Simulation summary

Ag4Zn in Immm was studied in DFT (r2SCAN), where its average Ag Bader charge equals -0.07 e and its average Zn Bader charge equals 0.29 e.

Within hybrid DFT (HSE06), NaRb2Cs3Cl6 in C2/m is found to have a computed Eg of 6.16 eV.

Ba4SrU3O12 in C2 was studied in r2SCAN+U, where its effective hole mass mh parallel to [101] equals 48 m0.

Within DFT (r2SCAN), GaInO3 II is found to have a K0 of 198 GPa.

La6O8Se in R-3 was studied in DFT (r2SCAN), where its formation energy relative to the convex hull equals 78 meV per atom, its cohesive energy equals 6.76 eV/atom and its mass per unit volume equals 6.30 g/cm^3.

Hf4GaS8 in R-3m was studied in DFT (r2SCAN), where its D(EF) equals 0.32 per eV per atom.

Pt2BiO4 in I41/a was studied in DFT (r2SCAN), where its shortest Pt–O distance equals 2.01 Å and its shortest Bi–O distance equals 2.40 Å.

Re2Ba6ON6 in R-3 was studied in DFT (r2SCAN), where its average Ba Bader charge equals 1.37 e, its average Re Bader charge equals 1.24 e, its average O Bader charge equals -1.45 e and its average N Bader charge equals -1.48 e.

Within r2SCAN + SOC, Na2CsSbS4 in I-42m is found to have a valence-band spin splitting of 10 meV, an α (VB spin splitting) of 0.12 eV Å and a CB spin splitting of 0.00 meV.

Within hybrid DFT (HSE06), CrY2K3Se6 in C2/m is found to have a computed Eg of 2.05 eV.

Within DFT (r2SCAN), Hf6C2N3 in P-31m is found to have a σ_abs/V for a small spherical nanoparticle in water at λ = 400–700 nm of 15 μm²/μm³ and a σ_abs/V for a small spherical nanoparticle in water at λ = 700–1350 nm of 4.6 μm²/μm³.

Ti5ZrC6 in C2/m was studied in DFT (r2SCAN), where its σ_abs/V for a small spherical nanoparticle in water at λ = 400–700 nm equals 12 μm²/μm³ and its σ_abs/V for a small spherical nanoparticle in water at λ = 700–1350 nm equals 5.8 μm²/μm³.